CuIrSiS4(101) slab in Imma, orthorhombic, Cu-terminated, with 3 S beneath, from the bulk band edges; DFT (r2SCAN); ionization energy: 6.20 eV